DFT results

Se5 Sn1 Te5 Zr4 (space group P3m1, trigonal) by LDA -> density of states within about 0.4 eV of the Fermi energy 0.302 states/eV per atom
Ba1 O8 Ru1 V2 (10-10) surface (space group P-3m1, trigonal), 9.5 Å thick film by r²SCAN+D3(BJ)-ATM -> magnetic moment per atom 0.17 μB per atom
Hf1 O7 V2 (space group Pa-3, cubic) by PBEsol -> ΔEf -2.75 eV atom⁻¹
Si1 Te1 (space group R-3m, rhombohedral), sheet, 3-layer slab by HSE06 -> computed energy gap 0.00 eV; vs expt.: bulk Si1 Te1 (amorphous): optical gap 1.24 eV (mobility edge to mobility edge transition, pump-probe reflectivity)
kappa-Co3AlC (space group Pm-3m), neutral C vacancy, 35-atom cell by optPBE-vdW -> density of states within about 0.4 eV of the Fermi energy 0.733 states/eV per atom, spin polarisation near the Fermi level -10.82 %, net magnetic moment of the simulation cell (spin only) 3.99 μB, max. atomic spin moment ms 0.391 μB
Au2 In1 Y1, (110) film, thickness ≈ 7 Å, Ag substituted for the outermost Au by r2SCAN -> density of states within about 0.2 eV of the Fermi energy 0.568 states/eV per atom
AcCoOsO6 (space group P312), neutral H interstitial, 27-atom cell, from the pure elements by r2SCAN -> defect formation energy -0.53 eV
NbCuAl (space group I4mm), (110) surface, 8.1 Å film by PBEsol -> E_vac − EF 4.33 eV
Br4 Mo1 (space group C2/m, monoclinic), Cl_{Br} defect (site 1 of 3), 1 in every 24 substituted by HSEsol -> computed widest gap in the density of states around EF 0.574 eV, computed energy separation between the highest filled and lowest empty states 0.574 eV, net magnetic moment of the simulation cell (spin only) 6 μB, max. atomic spin moment ms 1.072 μB
MoNi7 (space group Fm-3m), neutral Mo vacancy, 32-atom cell, Ni-rich by HSE06 (remark: doubtful: it includes the strain energy of another functional's geometry) -> defect formation energy -0.18 eV
Ba1 Br1 H1 O1 (010) surface (space group Pnma, orthorhombic), 10.8 Å thick film by PBEsol -> electron affinity χ 1.50 eV
P4 Si1 Sn1 Zn2 (space group C2, monoclinic) by HSE06 -> computed energy gap 2.05 eV
BaGa2Ge2 (space group P-3m1), (10-11) surface, 10.0 Å film by PBEsol (remark: doubtful) -> E_vac − EF 3.46 eV
Mg4PdBi (space group C2/c) by PET-OMat-S (machine-learned potential) -> volume per atom 23.4 Å³/atom
K1 Na1 Pd1 Se2 (110) surface (space group Cmc2_1, orthorhombic), 10.7 Å thick film by HSE06 (remark: doubtful: it includes the strain energy of another functional's geometry) -> E_surf 0.82 J/m²
Ga3AlPAs3 (space group P3m1), (11-20) surface, 4.0 Å film by PBEsol -> VBM depth below vacuum 5.66 eV